tetragonal perovskite SrNbO3 (I4/mcm); r²SCAN; least plasma energy over polarisations 4.65 eV; ratio of the second-greatest to the greatest of the three principal plasma energies 0.97; share of sunlight that a flat surface absorbs 37 %; transmittance of daylight through a film 10 nm thick 96 %; plasmonic quality −ε1/ε2 at 633 nm 3.09; reflectance at 633 nm 74 %
TlAg2Ga3Al4S12 (P21), temperature: 300; Boltzmann equation in r2SCAN; mean width of the phonons, as a share of their frequency, in r2SCAN at 300 K 2.8 %; share of the lattice thermal conductivity that is tunnelling between modes in r2SCAN at 300 K 38 %
TlIn3F6 (P4/mmm); G₀W₀@r2SCAN; narrowing of the bands at the Fermi level by G0W0 from r2SCAN -7 %; occupied bandwidth by G0W0 from r2SCAN 1.20 eV; quasiparticle weight Z at the Fermi level by G0W0 from r2SCAN 0.62
RuVO4 (Pc); r²SCAN; bulk modulus 230 GPa
LiV3B8 (P6/mmm); r²SCAN; volume 8.1 Å³/atom
CoFe3Al8N12 (P3m1); r²SCAN; volume 10.5 Å³/atom
SrLaTiMoO6 (Pc); r2SCAN+U; formation energy -3.20 eV/atom
BiPd3Te2 (P63/mmc), (10-16) surface; r2SCAN+rVV10; work function 4.78 eV
KMoO2F (P3121); DFT-LDA; net magnetic moment 0.00 μB/atom
Co3RhSn3Ge3Te6 (R-3); HSE; calculated band gap 0.96 eV
NF3 (R-3); r2SCAN+rVV10; density 2.18 g/cm³; energy above competing phases 7 meV/atom; cohesive energy 2.43 eV/atom
SrPb4Te5 (I4/m); a fit to the RPA's screening (on r2SCAN's bands); inverse range of the screening 1.13 Å⁻¹
zinc hexafluorosilicate (ZnSiF6) (R-3), temperature: 300, mass of: Zn, mass: 24.3; Boltzmann equation in r2SCAN, with Zn's mass set to 24.3; share of the lattice thermal conductivity that is tunnelling between modes at 300 K by the Boltzmann equation in r2SCAN, with one element's mass changed 5.38 %; share of the heat-carrying phonons' scattering that is by four-phonon collisions at 300 K by the Boltzmann equation in r2SCAN, with one element's mass changed 18.4 %; free path beyond which half of the heat is carried at 300 K by the Boltzmann equation in r2SCAN, with one element's mass changed 25.1 nm; lattice thermal conductivity along a at 300 K by the Boltzmann equation in r2SCAN, with one element's mass changed 6.20 W/(m K); lattice thermal conductivity along b at 300 K by the Boltzmann equation in r2SCAN, with one element's mass changed 6.20 W/(m K); lattice thermal conductivity along c at 300 K by the Boltzmann equation in r2SCAN, with one element's mass changed 7.94 W/(m K)
HgAsP (C2221), temperature: 300; r2SCAN+rVV10; lattice thermal conductivity along c at 300 K by the Boltzmann equation in r2SCAN 1.49 W/(m K)
Tc3O8 (Pmma); r²SCAN; volume 12.2 Å³/atom
osarsite (OsAsS) (P21/c), temperature: 800; r2SCAN+rVV10; lattice thermal conductivity along c at 800 K by the Boltzmann equation in r2SCAN 14.29 W/(m K)